{"compound": "HfSi5Ge6", "space_group": "Cm", "method": "PBEsol", "heat of formation [eV/atom]": 0.11}
{"compound": "TiTaNbSi₆", "space_group": "P2", "method": "r²SCAN", "heat of formation [eV/atom]": -0.51}
{"compound": "ordered Sn₁.₅Ge₀.₅C", "space_group": "I-4m2", "method": "revPBE", "heat of formation [eV/atom]": 0.66}
{"compound": "Ni₂PI", "space_group": "Pmn2₁", "method": "PBE", "heat of formation [eV/atom]": -0.15}
{"compound": "ordered Sn₀.₅Ge₀.₅Si₂N₄", "space_group": "Pm", "method": "PET-MAD-S 1.6 (machine-learned potential)", "heat of formation [eV/atom]": -0.76}
{"compound": "HfZr3Se8", "space_group": "I-42m", "method": "PBE", "heat of formation [eV/atom]": -1.08}
{"compound": "CuBr₂ (copper(II) bromide)", "space_group": "P2₁/c", "method": "SCAN", "remark": "doubtful: it includes the strain energy of another functional's geometry", "heat of formation [eV/atom]": -0.44, "experimental value": "CuBr2 (C2/m): formation enthalpy = -139 kJ/mol (298 K)"}
{"compound": "CrGa₄", "space_group": "Im-3m", "method": "MACE-MPA-0 (machine-learned potential)", "heat of formation [eV/atom]": -0.09}
{"compound": "MgHgTe2", "space_group": "Imma", "method": "PET-MAD-S 1.6 (machine-learned potential)", "heat of formation [eV/atom]": -0.50}
{"compound": "CdZn3O4", "space_group": "Cm", "method": "SevenNet-l3i5 (machine-learned potential)", "heat of formation [eV/atom]": -1.31}
{"compound": "VNiSi", "space_group": "F-43m", "method": "LDA", "remark": "doubtful: it includes the strain energy of another functional's geometry", "heat of formation [eV/atom]": -0.36}
{"compound": "zincblende aluminum nitride", "method": "PBE+D3(BJ)", "remark": "doubtful: it includes the strain energy of another functional's geometry", "heat of formation [eV/atom]": -1.46, "experimental value": "AlN (P63mc): formation enthalpy = -318 kJ/mol (298.15 K)"}
{"compound": "MoCrSe6", "space_group": "Fm-3m", "method": "PET-OMat-S (machine-learned potential)", "heat of formation [eV/atom]": 0.23}
{"compound": "AlVSe₄", "system": "atomically thin sheet", "method": "PBE", "remark": "doubtful: it includes the strain energy of another functional's geometry", "heat of formation [eV/atom]": -0.59}
{"compound": "SnSi₆Ge₇", "space_group": "C2", "method": "vdW-DF-C09", "remark": "doubtful: it includes the strain energy of another functional's geometry", "heat of formation [eV/atom]": 0.04}
{"compound": "SnPbZrTiO₆", "space_group": "Pmm2", "method": "PBE", "remark": "doubtful: it includes the strain energy of another functional's geometry", "heat of formation [eV/atom]": -2.35}
{"compound": "ZrSiO₄ (zirconium silicate)", "space_group": "Cmc2₁", "method": "PBEsol", "heat of formation [eV/atom]": -3.06, "experimental value": "ZrSiO4 (zircon, I41/amd): formation enthalpy = -2023.8 kJ/mol (298 K)"}
{"compound": "Ta₄W₄SiCN₄", "space_group": "C222", "method": "PBE", "remark": "doubtful: it includes the strain energy of another functional's geometry", "heat of formation [eV/atom]": -0.09}
{"compound": "HfGeO4", "space_group": "P4/mmm", "method": "PBEsol", "heat of formation [eV/atom]": -2.28}
{"compound": "LiWO3", "space_group": "Pm-3m", "method": "r²SCAN", "heat of formation [eV/atom]": -2.19}
{"compound": "Nb₃MoS₇Se", "space_group": "P3m1", "method": "SevenNet-0 (machine-learned potential)", "remark": "doubtful: it includes the strain energy of another functional's geometry", "heat of formation [eV/atom]": -0.95}
{"compound": "Ta2Si3C5", "space_group": "P3m1", "method": "WC", "remark": "doubtful: it includes the strain energy of another functional's geometry", "heat of formation [eV/atom]": -0.03}
{"compound": "InGa2N2As", "space_group": "P3m1", "method": "PET-OMat-S (machine-learned potential)", "heat of formation [eV/atom]": -0.09}
{"compound": "LaYAl2O6", "space_group": "I-42m", "method": "PBE", "remark": "doubtful: it includes the strain energy of another functional's geometry", "heat of formation [eV/atom]": -3.23}
{"compound": "Hf₃Zr₃TiN₇", "space_group": "I4mm", "method": "PET-MAD-S 1.6 (machine-learned potential)", "heat of formation [eV/atom]": -1.93}
{"compound": "Zr₂SiPb", "space_group": "Pmn2₁", "method": "PET-MAD-S 1.6 (machine-learned potential)", "heat of formation [eV/atom]": -0.48}
{"compound": "Li6CoSb2", "space_group": "P-62m", "method": "PBEsol", "heat of formation [eV/atom]": -0.14}
{"compound": "Ge₂Sb₂STe₄", "space_group": "Cm", "method": "PET-OMAD-S (machine-learned potential)", "heat of formation [eV/atom]": -0.08}
{"compound": "Cd₃S₂Te", "space_group": "P-3m1", "method": "LDA", "heat of formation [eV/atom]": -0.45}
{"compound": "Nd2Mn6Fe6P7", "space_group": "P-6", "method": "PBE", "heat of formation [eV/atom]": -0.64}
{"compound": "Ti₂NbN₃", "space_group": "Pmmm", "method": "r²SCAN", "heat of formation [eV/atom]": -1.70}
{"compound": "Mn₃Ni₃Ge₂", "space_group": "R-3m", "method": "PBE", "heat of formation [eV/atom]": -0.09}